Simulation summary

fluorinated (-111) facet of m-HfO2 (θ_F = 18.3 nm⁻²), surface F atom (bonded to Hf; 0.5 Å below the adsorbate-free surface's top heavy atom) beside intact adsorbed EtCOOH, areal coverage of 0.76 per square nanometer | r2SCAN on r2SCAN+rVV10 geometries (remark: the surface is metastable, as it has a lower form; a bond of the surface opens) | Bader charge on F in the ground state: -0.68 e | Bader charge of F with the core hole (hole charge included): 0.04 e
wurtzite BeO (space group P63mc), F on O's site next to F on O's site, charge -2, atom: F with 2 Be at 1.52 to 1.68 Å, part of the defect | DFT (r2SCAN) (remark: leaves out electrons in basins with no nucleus) | ground-state Bader charge of F: -0.93 e
fluorinated wurtzite ZnO(10-10), with 11.9 F per nm², surface F atom (bonded to 3 Zn; 3.0 Å below the adsorbate-free surface's top heavy atom) beside reacted HF (split into F (on Zn) and H (on O)), coverage 0.75 per nm² | r2SCAN on r2SCAN+rVV10 geometries (remark: the surface is metastable, as it has a lower form; other products may be lower) | Bader charge on F in the ground state: -0.79 e | Bader charge of F with the core hole (hole charge included): -0.07 e
Co (space group P63/mmc), interstitial F, ferromagnetic, another low site, F next to 4 Co, 1.49 Å from the nearest ideal Co site | RPBE | QTAIM atomic charge q(F): -0.72 e | fluorine atomic volume V from Bader partitioning: 7.7 Å^3 | local magnetic moment on F: 0.11 Bohr magnetons | total magnetic moment difference M_defect − M_perfect: 0.4 Bohr magnetons